First-principles data

* LiBS2 in Pna21: r2SCAN shear modulus G 42 GPa, modulus of elasticity 105 GPa
* ThGe in I41md, (110) surface: r2SCAN specific surface energy 0.9 J/m^2
* LiDyO2 in R-3m, (10-14)-oriented surface, against: CdTe: HSE06, as a correction to r²SCAN+rVV10 (remark: the crystal distorts in a learned potential; 4f levels left out) E_vac − E_VBM (HSE06) 5.67 eV, E_vac − EC (HSE06) -0.23 eV
* Ba3Ge2Se2 in P2/c: r2SCAN shear modulus G 15 GPa, modulus of elasticity 40 GPa